First-principles data

rev-vdW-DF2 run on PbNiCl4 (space group C2/m, #12), -1.5% biaxial strain in the (100) plane finished: atomic volume = 24 Å³ per atom
rVV10 run on PbGe (space group P6_3mc, #186), +0.75% biaxial strain in the (11-20) plane finished: atomic volume = 35 Å³ per atom